DFT results

r2SCAN with spin–orbit coupling run on GaScRb2Br6 [R-3, #148] finished: r2SCAN gap with the coupling = 2.59 eV
r2SCAN run on CuPt2Co [Pmmm, #47] finished: net moment = 0.7 μB per atom
r2SCAN+U run on Li4Ni3Mn(PO4)4 [Pm] finished: electrons per atom (filled shells, Ni 3d) = 8.2, band centre from the valence band top (filled shells, Ni 3d) = -3.41 eV, electrons per atom (filled shells, Mn 3d) = 5.2, band centre from the valence band top (filled shells, Mn 3d) = -1.98 eV, electrons per atom (filled shells, P 3p) = 1.1, band centre from the valence band top (filled shells, P 3p) = -6.51 eV
r2SCAN run on AlRhCoMn [F-43m, #216] finished: mean Bader charge (Mn) = 0.70 e, mean Bader charge (Co) = -0.62 e, mean Bader charge (Rh) = -1.92 e, mean Bader charge (Al) = 1.84 e